Relaxed structures from a DFT study of interstitial H near the interface of SiO2 on the polar faces of Al0.25Ga0.75N

They can include metastable forms and reference structures, such as a clean host or a free molecule. Learned potentials proposed many of the starting structures, and made any amorphous part.

A periodic cell (Al20Ga59H7N75O73Si33, charge +1), relaxed in r2SCAN:
267
Lattice="11.4786 0 0 -0.4415 11.4701 0 0.8757 -0.6175 24.9292" pbc="T T T"
N 2.292 8.833 0.447
N 8.487 7.17 0.49
N 4.618 11.058 0.587
N 9.394 4.15 0.687
N 6.233 4.891 0.747
N 3.287 5.716 0.721
N 0.151 6.443 0.706
N 5.415 7.929 0.687
N 1.024 3.394 0.842
N 10.745 9.56 0.845
N 7.779 10.318 0.845
N 1.872 0.413 0.868
N 10.364 1.127 0.929
N 7.218 1.897 0.868
N 4.126 2.695 0.954
Ga 8.024 5.402 1.249
Ga 10.284 7.709 1.227
Ga 4.087 9.295 1.207
Ga 6.787 0.078 1.343
Ga 3.739 0.845 1.297
Ga 11.144 4.698 1.333
Ga 1.911 7.03 1.261
Ga 7.214 8.509 1.301
Al 1.044 10.062 1.269
Al 0.583 1.656 1.446
Ga 9.006 2.387 1.402
Ga 2.775 3.975 1.414
Al 5.013 6.171 1.372
Al 9.478 10.851 1.436
Ga 5.907 3.167 1.491
N 8.032 5.452 3.244
N 10.27 7.724 3.214
N 4.103 9.228 3.224
N 1.095 9.983 3.194
N 6.771 0.087 3.306
N 3.72 0.86 3.288
N 0.616 1.652 3.313
N 11.163 4.693 3.285
N 5.003 6.221 3.278
N 1.966 7.02 3.256
N 7.157 8.486 3.259
N 9.44 10.796 3.315
N 8.967 2.405 3.354
N 5.911 3.209 3.409
N 2.797 4.008 3.352
Ga 1.931 0.329 3.845
Ga 10.318 1.127 3.924
Ga 4.117 2.674 3.912
Ga 1.023 3.441 3.936
Ga 9.386 4.212 3.919
Al 6.318 4.98 3.912
Al 3.256 5.758 3.896
Ga 0.159 6.485 3.866
Ga 8.513 7.224 3.889
Al 5.423 7.99 3.859
Al 2.377 8.765 3.873
Ga 10.779 9.501 3.857
Ga 7.658 10.273 3.912
Ga 4.569 11.02 3.901
Ga 7.204 1.872 3.964
N 1.912 0.344 5.801
N 6.327 4.978 5.815
N 3.23 5.773 5.805
N 5.416 8.033 5.783
N 2.405 8.75 5.813
N 10.778 9.517 5.814
N 10.315 1.118 5.868
N 7.182 1.835 5.915
N 4.109 2.683 5.858
N 0.99 3.451 5.875
N 9.438 4.215 5.875
N 0.184 6.457 5.85
N 8.525 7.251 5.852
N 7.619 10.312 5.885
N 4.582 11.02 5.897
Ga 3.665 0.876 6.352
Ga 2.77 3.983 6.437
Al 11.179 4.704 6.447
Al 1.922 6.994 6.413
Al 4.139 9.256 6.439
Ga 1.058 10.037 6.449
Ga 9.436 10.784 6.438
Al 6.757 0.083 6.477
Ga 0.609 1.633 6.465
Ga 8.976 2.401 6.453
Ga 5.895 3.194 6.473
Ga 8.082 5.468 6.512
Ga 5.009 6.247 6.489
Ga 10.306 7.748 6.457
Ga 7.179 8.506 6.495
N 3.624 1.039 8.345
N 11.181 4.675 8.337
N 1.926 6.982 8.32
N 6.755 0.092 8.402
H 4.623 0.832 8.406
N 0.679 1.582 8.418
N 8.977 2.378 8.38
N 5.865 3.224 8.442
N 2.782 3.982 8.383
N 10.291 7.783 8.412
N 4.193 9.161 8.377
N 1.1 10.111 8.427
N 9.467 10.773 8.383
N 8.043 5.447 8.472
N 5.066 6.217 8.496
N 7.142 8.479 8.477
Ga 0.123 6.468 8.947
Ga 2.372 8.753 8.947
Ga 10.328 1.109 8.976
Ga 7.215 1.918 9.043
Al 4.094 2.82 8.957
Ga 1.024 3.407 9.039
Ga 9.422 4.166 9.018
Ga 3.261 5.726 9.039
Ga 7.725 10.262 9.017
Al 1.965 0.371 9.071
Al 6.338 4.944 9.135
Ga 8.537 7.237 9.111
Ga 10.804 9.543 9.086
Al 5.455 7.93 9.168
Ga 4.818 10.715 9.222
N 4.1 2.74 10.78
N 10.321 1.12 10.879
N 9.445 4.103 10.929
N 0.162 6.492 10.872
N 2.375 8.685 10.882
N 7.715 10.295 10.936
N 2.033 0.397 11.006
N 7.268 1.921 10.991
N 1.003 3.312 10.986
N 3.209 5.729 11.03
N 6.33 4.931 11.097
N 8.552 7.247 11.054
N 10.852 9.586 11.086
N 4.565 10.997 11.084
Al 1.876 6.952 11.231
N 5.357 8.072 11.157
Ga 3.835 1.022 11.545
Ga 11.205 4.675 11.527
Ga 6.849 0.132 11.578
Al 0.569 1.542 11.569
Al 9.047 2.373 11.566
Ga 5.833 3.091 11.591
Ga 1.198 10.06 11.61
Ga 9.462 10.836 11.567
Ga 2.749 3.901 11.668
Ga 8.177 5.408 11.667
Ga 7.237 8.536 11.705
Al 3.943 9.302 11.734
Ga 4.986 6.201 11.816
Ga 10.346 7.743 11.756
O 5.054 1.934 13.021
O 2.672 9.767 13.128
O 11.732 0.918 13.174
H 2.816 3.773 13.182
O 6.978 -0.049 13.337
O 9.336 2.11 13.251
O 11.408 5.142 13.263
H 10.55 7.865 13.27
O 8.712 5.241 13.374
O 7.524 8.911 13.471
O 5.003 6.005 13.633
O 9.11 11.015 13.752
Si 10.321 1.062 13.972
Si 7.521 10.398 14.078
Si 10.1 5.226 14.194
Si 5.198 2.247 14.644
O 3.275 7.681 14.554
O 6.386 3.381 14.74
Si 3.012 9.263 14.698
O 4.419 10.007 14.902
Si 4.139 6.347 14.956
O 3.729 2.71 15.13
O 10.162 3.978 15.21
O 2.995 5.223 15.237
O 10.107 6.539 15.174
O 10.649 1.441 15.502
O 5.596 0.99 15.561
O 6.926 10.46 15.591
O 1.157 3.229 15.68
Si 2.69 3.741 15.824
O 1.911 9.519 15.842
O 7.755 5.58 15.866
Si 5.372 10.893 15.871
Si 11.073 2.943 16.019
Si 7.118 4.066 16.039
O 5.031 6.603 16.321
Si 8.949 6.656 16.282
O 8.646 8.256 16.51
O 10.935 9.637 16.642
O 8.125 3.003 16.725
O 5.902 4.277 17.095
Si 0.975 9.374 17.182
Si 9.486 9.378 17.349
O 4.855 10.547 17.35
O 2.979 3.77 17.389
O 10.613 3.057 17.576
Si 5.578 5.768 17.645
O 8.634 10.736 17.62
O 9.461 6.161 17.737
O 1.077 7.913 17.919
Si 9.053 2.958 18.069
O 1.441 10.52 18.25
O 6.912 6.274 18.466
Si 3.13 4.6 18.748
O 4.381 5.635 18.71
O 9.886 8.896 18.848
Si 8.475 0.023 18.948
O 8.867 1.578 18.863
Si 8.418 5.77 18.917
Si 4.924 10.996 18.907
O 1.823 5.523 18.978
O 6.9 -0.098 19.138
O 4.491 0.881 19.12
O 8.556 4.156 19.057
Si 1.377 7.047 19.286
Si 1.685 -0.38 19.773
O 3.403 3.426 19.81
O 4.447 9.713 19.794
O 2.099 1.171 19.966
O 2.597 7.799 20.032
Si 3.584 1.846 20.079
Si 9.953 9.829 20.186
O 11.189 10.86 20.189
O 8.891 6.488 20.28
O 11.566 6.869 20.272
O 8.654 10.77 20.261
Si 3.265 9.098 20.725
O 2.147 10.262 20.825
Si 10.176 7.112 21.052
O 10.037 8.705 21.325
O 4.333 1.887 21.508
O 5.792 -0.258 22.074
O 3.645 8.66 22.25
Si 5.248 1.153 22.592
O 10.095 6.444 22.561
O 5.342 4.173 23.236
O 1.547 7.311 23.242
O 6.151 8.632 23.157
O 11.479 4.266 23.288
O 2.747 4.698 23.345
O 6.445 1.928 23.376
O 10.189 1.906 23.386
O 8.777 4.101 23.385
O 7.393 6.245 23.397
O 1.547 0.878 23.5
O 4.677 6.603 23.537
Si 2.693 8.376 23.549
Ga 6.02 10.37 23.513
O 8.205 -0.566 23.572
O 8.732 8.32 23.574
O 10.34 10.339 23.617
O 4.135 0.638 23.738
Ga 7.015 3.712 23.72
Ga 1.183 5.57 23.673
Si 8.952 6.732 23.674
O 1.994 9.857 23.682
Si 10.204 3.453 23.795
Si 4.199 5.071 23.844
Si 6.147 7.231 23.834
Ga 11.278 0.585 23.87
Si 2.715 -0.06 24.032
Si 8.866 9.849 23.997
H 1.926 2.768 24.745
H 8.059 1.251 24.771
H 11.562 9.037 24.753
H 5.098 2.121 24.869

A periodic cell (Al20Ga59H7N75O73Si33, charge +1), relaxed in r2SCAN:
267
Lattice="11.4786 0 0 -0.4415 11.4701 0 0.8757 -0.6175 24.9292" pbc="T T T"
N 2.306 8.82 0.438
N 8.498 7.165 0.483
N 4.629 11.054 0.601
N 9.407 4.147 0.679
N 6.247 4.893 0.732
N 3.301 5.713 0.708
N 0.162 6.44 0.698
N 5.43 7.919 0.675
N 7.241 1.899 0.847
N 1.033 3.394 0.829
N 10.754 9.553 0.832
N 7.801 10.308 0.834
N 1.894 0.41 0.888
N 10.374 1.119 0.915
N 4.14 2.684 0.978
Ga 8.038 5.4 1.245
Ga 10.294 7.703 1.224
Ga 4.099 9.275 1.187
Al 1.053 10.046 1.248
Ga 6.821 0.078 1.312
Ga 3.755 0.836 1.312
Ga 11.154 4.698 1.331
Ga 1.921 7.021 1.258
Ga 7.228 8.503 1.297
Al 0.587 1.66 1.43
Ga 9.025 2.385 1.397
Ga 2.779 3.98 1.395
Al 5.025 6.166 1.366
Al 9.495 10.845 1.432
Ga 5.937 3.169 1.47
N 8.048 5.45 3.238
N 10.281 7.717 3.209
N 4.113 9.197 3.197
N 1.101 9.963 3.175
N 6.813 0.088 3.271
N 0.614 1.657 3.297
N 8.982 2.404 3.345
N 2.796 4.02 3.333
N 11.175 4.689 3.281
N 5.014 6.21 3.273
N 1.975 7.015 3.251
N 7.168 8.481 3.254
N 9.461 10.792 3.309
N 3.734 0.856 3.379
N 5.945 3.216 3.386
Ga 1.875 0.302 3.798
Ga 4.649 10.952 3.823
Ga 10.322 1.124 3.932
Ga 4.15 2.753 3.859
Ga 1.03 3.439 3.942
Ga 9.399 4.209 3.923
Al 6.34 4.984 3.916
Al 3.265 5.762 3.902
Ga 0.168 6.479 3.873
Ga 8.525 7.22 3.893
Al 5.439 7.972 3.863
Al 2.386 8.755 3.874
Ga 10.785 9.488 3.865
Ga 7.685 10.265 3.914
Ga 7.225 1.871 3.96
N 1.922 0.333 5.781
Ga 3.741 0.858 5.778
N 4.137 2.696 5.833
N 6.337 4.973 5.815
N 3.239 5.757 5.808
N 8.534 7.247 5.849
N 5.422 8.026 5.779
N 2.414 8.746 5.807
N 10.792 9.514 5.817
N 4.635 10.985 5.83
N 10.335 1.111 5.87
N 7.198 1.834 5.899
N 1.004 3.439 5.876
N 9.451 4.211 5.873
N 0.195 6.45 5.85
N 7.634 10.31 5.875
Al 1.933 6.985 6.424
Al 6.783 0.087 6.492
Ga 0.627 1.626 6.491
Ga 8.993 2.396 6.463
Ga 5.922 3.19 6.492
Ga 2.778 3.968 6.46
Al 11.19 4.697 6.458
Ga 8.092 5.465 6.522
Ga 5.02 6.245 6.506
Ga 10.314 7.743 6.468
Ga 7.187 8.505 6.503
Al 4.147 9.248 6.456
Ga 1.069 10.027 6.473
Ga 9.444 10.779 6.46
H 3.517 0.621 7.672
N 11.194 4.664 8.344
N 1.938 6.966 8.325
N 6.76 0.102 8.39
N 0.661 1.568 8.435
N 8.981 2.379 8.383
N 5.868 3.221 8.444
N 2.817 3.915 8.392
N 10.288 7.771 8.415
N 4.185 9.235 8.374
N 1.078 10.103 8.441
N 9.45 10.765 8.397
N 8.044 5.441 8.474
N 5.067 6.242 8.501
N 7.141 8.48 8.469
N 3.662 0.862 8.645
Ga 2.386 8.758 8.946
Ga 10.31 1.1 8.998
Ga 7.214 1.905 9.042
Al 4.128 2.708 8.977
Ga 9.425 4.163 9.03
Ga 3.277 5.69 9.042
Ga 0.128 6.462 8.955
Ga 7.674 10.277 9.021
Ga 1.036 3.389 9.057
Al 6.33 4.95 9.143
Ga 8.525 7.238 9.116
Ga 10.784 9.531 9.102
Ga 4.61 10.998 9.111
Al 1.897 0.349 9.172
Al 5.432 8 9.163
N 4.092 2.723 10.803
N 10.309 1.117 10.902
N 9.44 4.098 10.939
N 0.161 6.487 10.877
N 2.369 8.684 10.879
N 7.703 10.29 10.938
N 7.257 1.912 10.99
N 0.999 3.306 10.999
N 3.207 5.717 11.025
N 1.99 0.387 11.085
N 6.322 4.927 11.102
N 8.543 7.242 11.056
N 10.839 9.578 11.102
N 4.545 11.015 11.072
Al 1.88 6.949 11.218
N 5.349 8.073 11.154
Ga 11.202 4.672 11.536
Ga 6.812 0.111 11.56
Ga 3.821 1.007 11.588
Al 0.547 1.547 11.618
Al 9.025 2.367 11.58
Ga 5.826 3.082 11.6
Ga 9.442 10.829 11.576
Ga 2.752 3.893 11.676
Ga 8.168 5.405 11.673
Ga 7.225 8.536 11.703
Al 3.951 9.323 11.693
Ga 1.188 10.039 11.653
Ga 4.98 6.208 11.813
Ga 10.337 7.735 11.762
O 5.053 1.947 13.046
O 2.649 9.755 13.13
O 11.701 0.959 13.226
H 2.802 3.781 13.193
O 6.96 -0.057 13.327
O 9.293 2.118 13.272
O 11.397 5.14 13.272
H 10.544 7.85 13.275
O 8.702 5.248 13.383
O 7.521 8.908 13.471
O 4.979 6.016 13.634
O 9.09 11.022 13.766
Si 10.28 1.077 14
Si 7.502 10.397 14.073
Si 10.09 5.231 14.202
O 3.261 7.686 14.591
Si 5.194 2.258 14.662
Si 2.997 9.268 14.699
O 6.375 3.397 14.762
O 4.395 10.029 14.902
Si 4.126 6.349 14.965
O 3.72 2.708 15.151
O 10.153 3.99 15.226
O 10.098 6.546 15.183
O 2.985 5.222 15.254
O 10.603 1.452 15.534
O 5.601 1.003 15.578
O 6.911 10.456 15.589
O 1.145 3.224 15.699
Si 2.678 3.739 15.837
O 1.896 9.538 15.845
O 7.747 5.586 15.883
Si 5.362 10.9 15.869
Si 11.058 2.95 16.036
Si 7.112 4.073 16.058
O 5.026 6.598 16.329
Si 8.942 6.663 16.291
O 8.637 8.262 16.521
O 10.924 9.649 16.649
O 8.121 3.009 16.742
O 5.903 4.278 17.124
Si 0.965 9.386 17.183
O 2.97 3.768 17.404
Si 9.475 9.387 17.354
O 4.848 10.553 17.352
O 10.607 3.075 17.597
O 8.62 10.743 17.628
Si 5.572 5.773 17.657
O 9.454 6.17 17.748
O 1.071 7.923 17.918
Si 9.048 2.968 18.086
O 1.43 10.526 18.26
O 6.903 6.285 18.482
O 4.373 5.64 18.722
Si 3.124 4.604 18.756
Si 5.358 -0.462 18.904
O 8.864 1.586 18.88
Si 8.408 5.778 18.926
O 9.88 8.906 18.853
Si 8.466 0.033 18.956
O 1.816 5.53 18.981
O 6.89 -0.084 19.148
O 4.482 0.892 19.125
O 8.546 4.165 19.074
Si 1.373 7.055 19.28
Si 1.675 -0.373 19.781
O 3.395 3.435 19.827
O 4.439 9.727 19.796
O 2.093 1.177 19.98
O 2.592 7.806 20.031
Si 3.577 1.854 20.086
Si 9.945 9.837 20.19
O 11.179 10.871 20.202
O 8.884 6.496 20.29
O 11.564 6.879 20.269
O 8.643 10.775 20.269
Si 3.259 9.106 20.72
O 2.136 10.266 20.836
Si 10.175 7.12 21.049
O 10.034 8.711 21.328
O 4.325 1.887 21.519
O 5.8 -0.251 22.074
O 3.648 8.669 22.246
Si 5.254 1.159 22.594
O 10.111 6.446 22.558
O 5.353 4.174 23.221
O 1.554 7.311 23.237
O 6.153 8.633 23.159
O 11.493 4.261 23.28
O 2.756 4.698 23.338
O 6.449 1.932 23.384
O 10.203 1.903 23.376
O 8.791 4.099 23.375
O 7.404 6.238 23.384
O 1.564 0.874 23.519
O 4.688 6.603 23.525
Si 2.705 8.37 23.544
Ga 6.028 10.371 23.504
O 8.213 -0.572 23.58
O 8.732 8.313 23.566
O 10.35 10.333 23.597
Ga 7.027 3.72 23.706
Ga 1.191 5.569 23.663
Si 8.963 6.726 23.667
O 2.009 9.853 23.707
O 4.154 0.636 23.754
Si 10.218 3.449 23.786
Si 4.209 5.071 23.83
Si 6.159 7.225 23.823
Ga 11.287 0.577 23.858
Si 2.735 -0.062 24.044
Si 8.88 9.84 23.987
H 8.088 1.26 24.75
H 1.928 2.773 24.732
H 11.565 9.026 24.74
H 5.11 2.089 24.891

A periodic cell (Al20Ga59H7N75O73Si33, charge +1), relaxed in r2SCAN:
267
Lattice="11.4786 0 0 -0.4415 11.4701 0 0.8757 -0.6175 24.9292" pbc="T T T"
N 2.32 8.806 0.433
N 8.505 7.154 0.49
N 4.649 11.037 0.565
N 9.414 4.139 0.691
N 6.254 4.879 0.746
N 3.309 5.699 0.722
N 0.17 6.428 0.704
N 5.436 7.914 0.679
N 10.757 9.541 0.834
N 7.803 10.307 0.846
N 1.898 0.397 0.873
N 10.391 1.117 0.94
N 7.239 1.888 0.87
N 4.149 2.693 0.937
N 1.045 3.377 0.857
Ga 3.784 0.838 1.249
Ga 10.3 7.692 1.224
Ga 4.11 9.28 1.2
Al 1.062 10.03 1.228
Ga 6.81 0.064 1.337
Ga 11.163 4.685 1.336
Ga 8.041 5.39 1.251
Ga 1.933 7.009 1.257
Ga 7.233 8.498 1.298
Ga 9.027 2.376 1.404
Ga 2.799 3.961 1.422
Al 5.033 6.16 1.372
Al 9.5 10.838 1.436
Al 0.61 1.639 1.456
Ga 5.925 3.158 1.494
N 3.782 0.845 3.237
N 8.047 5.44 3.248
N 10.285 7.71 3.211
N 4.124 9.213 3.214
N 1.119 9.932 3.152
N 6.8 0.075 3.297
N 0.666 1.613 3.341
N 11.182 4.675 3.291
N 5.019 6.208 3.278
N 1.987 6.988 3.251
N 7.175 8.476 3.256
N 9.468 10.79 3.319
N 8.992 2.395 3.359
N 5.922 3.197 3.412
N 2.818 3.98 3.365
Ga 2.024 0.262 3.722
Ga 10.802 9.488 3.849
Ga 10.347 1.118 3.918
Ga 4.135 2.639 3.929
Ga 1.044 3.422 3.934
Ga 9.4 4.206 3.923
Al 6.33 4.968 3.919
Al 3.278 5.733 3.905
Ga 0.177 6.477 3.862
Ga 8.526 7.215 3.891
Al 5.441 7.978 3.861
Al 2.405 8.73 3.863
Ga 7.681 10.263 3.914
Ga 4.602 11.003 3.902
Ga 7.219 1.861 3.955
N 2.09 0.146 5.699
H 1.217 0.657 5.757
N 6.329 4.971 5.82
N 3.245 5.742 5.814
N 0.191 6.487 5.846
N 5.431 8.024 5.78
N 2.435 8.698 5.8
N 10.788 9.525 5.808
N 10.305 1.135 5.876
N 7.171 1.836 5.899
N 4.101 2.644 5.878
N 0.984 3.516 5.881
N 9.444 4.223 5.882
N 8.531 7.25 5.851
N 7.643 10.315 5.879
N 4.611 11.001 5.88
Al 1.946 6.967 6.426
Al 6.774 0.08 6.49
Ga 3.746 0.845 6.487
Ga 8.913 2.425 6.465
Ga 5.887 3.193 6.492
Ga 2.798 3.966 6.475
Al 11.162 4.782 6.46
Ga 8.074 5.475 6.527
Ga 5.02 6.249 6.509
Ga 10.3 7.76 6.466
Ga 7.186 8.51 6.503
Al 4.158 9.245 6.454
Ga 1.081 9.921 6.47
Ga 9.444 10.778 6.47
Ga 0.293 1.984 6.693
N 11.188 4.677 8.347
N 1.935 6.965 8.327
N 6.763 0.112 8.388
N 3.667 0.892 8.429
N 8.977 2.39 8.385
N 5.863 3.231 8.447
N 2.812 3.926 8.407
N 10.283 7.783 8.416
N 4.183 9.236 8.371
N 1.074 10.099 8.421
N 9.446 10.773 8.402
N 0.633 1.608 8.48
N 8.039 5.449 8.48
N 5.066 6.251 8.506
N 7.14 8.486 8.469
Ga 2.391 8.759 8.942
Ga 10.266 1.09 9.042
Ga 7.2 1.914 9.044
Al 4.118 2.682 8.96
Ga 9.417 4.176 9.041
Ga 0.126 6.482 8.964
Ga 7.66 10.282 9.022
Ga 4.563 11.044 9.042
Al 1.964 0.369 9.062
Ga 1.052 3.445 9.113
Al 6.323 4.956 9.149
Ga 3.282 5.699 9.053
Ga 8.52 7.247 9.12
Ga 10.785 9.544 9.107
Al 5.429 8.013 9.164
N 4.086 2.735 10.792
N 10.297 1.122 10.922
N 9.439 4.107 10.947
N 0.158 6.497 10.883
N 2.364 8.692 10.873
N 7.701 10.297 10.935
N 1.993 0.4 11.006
N 7.257 1.923 10.991
N 0.998 3.323 11.03
N 3.206 5.73 11.035
N 4.533 11.032 11.027
N 6.319 4.937 11.108
N 8.542 7.251 11.059
N 10.836 9.59 11.1
Al 1.878 6.96 11.229
N 5.347 8.086 11.156
Ga 6.798 0.117 11.538
Ga 3.812 1.013 11.543
Al 0.555 1.544 11.594
Al 9.018 2.38 11.594
Ga 5.82 3.089 11.6
Ga 11.194 4.687 11.557
Ga 1.189 10.062 11.616
Ga 9.434 10.83 11.597
Ga 2.764 3.904 11.691
Ga 8.163 5.417 11.681
Ga 7.221 8.546 11.703
Al 3.948 9.344 11.675
Ga 4.981 6.222 11.82
Ga 10.333 7.749 11.766
O 5.06 1.969 13.04
O 2.659 9.779 13.116
O 11.72 0.95 13.205
H 2.825 3.797 13.205
O 6.952 -0.058 13.306
O 9.315 2.136 13.28
O 11.406 5.162 13.286
H 10.54 7.867 13.279
O 8.712 5.26 13.386
O 7.532 8.917 13.469
O 4.988 6.027 13.64
O 9.094 11.037 13.747
Si 10.303 1.086 13.99
Si 7.501 10.41 14.062
Si 10.095 5.246 14.213
O 3.268 7.702 14.578
Si 5.202 2.276 14.656
Si 3.002 9.286 14.688
O 6.386 3.412 14.76
O 4.401 10.043 14.899
Si 4.131 6.367 14.968
O 3.73 2.728 15.149
O 10.16 4 15.231
O 10.103 6.56 15.191
O 2.989 5.24 15.259
O 10.631 1.458 15.523
O 5.606 1.017 15.57
O 6.918 10.478 15.579
O 1.154 3.241 15.699
Si 2.688 3.755 15.84
O 1.902 9.546 15.838
O 7.752 5.6 15.885
Si 5.367 10.916 15.864
Si 11.069 2.959 16.036
Si 7.117 4.086 16.059
O 5.028 6.616 16.334
Si 8.945 6.676 16.298
O 8.64 8.275 16.526
O 8.126 3.022 16.742
O 10.932 9.655 16.651
O 5.905 4.293 17.12
Si 0.974 9.389 17.18
O 4.861 10.564 17.347
O 2.978 3.777 17.407
Si 9.483 9.397 17.358
O 10.613 3.075 17.596
O 8.631 10.754 17.629
Si 5.575 5.785 17.659
O 9.458 6.181 17.753
O 1.079 7.924 17.912
Si 9.053 2.976 18.086
O 1.44 10.525 18.261
O 6.907 6.294 18.483
O 4.378 5.649 18.726
Si 3.131 4.609 18.762
Si 5.368 -0.46 18.902
O 8.866 1.595 18.881
Si 8.412 5.787 18.93
O 9.887 8.914 18.856
Si 8.475 0.04 18.959
O 1.821 5.532 18.988
O 6.9 -0.085 19.15
O 4.492 0.894 19.122
O 8.554 4.173 19.075
Si 1.377 7.059 19.28
Si 1.689 -0.372 19.783
O 3.407 3.436 19.829
O 4.448 9.724 19.787
O 2.103 1.179 19.977
O 2.595 7.813 20.028
Si 3.588 1.854 20.087
Si 9.954 9.842 20.196
O 11.195 10.869 20.209
O 8.887 6.504 20.295
O 11.566 6.888 20.267
O 8.658 10.786 20.271
Si 3.271 9.107 20.718
O 2.155 10.273 20.838
Si 10.18 7.124 21.054
O 10.036 8.716 21.334
O 4.339 1.878 21.518
O 5.815 -0.268 22.064
O 3.661 8.66 22.242
Si 5.268 1.14 22.588
O 10.117 6.442 22.56
O 6.171 8.611 23.138
O 5.363 4.157 23.237
O 1.572 7.29 23.232
O 11.499 4.25 23.289
O 6.464 1.915 23.373
O 10.208 1.89 23.397
O 8.799 4.087 23.385
O 2.766 4.676 23.352
O 7.414 6.227 23.394
O 1.571 0.862 23.503
O 4.695 6.586 23.532
Si 2.72 8.353 23.54
Ga 6.049 10.35 23.493
O 8.232 -0.581 23.565
O 8.748 8.305 23.583
O 10.366 10.326 23.628
O 4.161 0.609 23.741
Ga 7.037 3.699 23.718
Ga 1.203 5.553 23.669
Si 8.971 6.717 23.674
O 2.012 9.832 23.703
Si 10.224 3.439 23.798
Si 4.219 5.053 23.844
Si 6.167 7.214 23.825
Ga 11.303 0.572 23.876
Si 2.736 -0.079 24.033
Si 8.89 9.835 23.998
H 11.557 9.019 24.743
H 8.08 1.246 24.773
H 1.948 2.748 24.76
H 5.125 2.145 24.853
